We ran r2SCAN on Al2GaScN4 in Cmmm, orthorhombic and found that its harmonic mean of the directional hole effective masses is 0.601 m₀. We ran r2SCAN+D3(BJ)-ATM on Cs5AuI4 in I4/mmm and found that its harmonic mean of the directional hole effective masses is 1.433 m₀.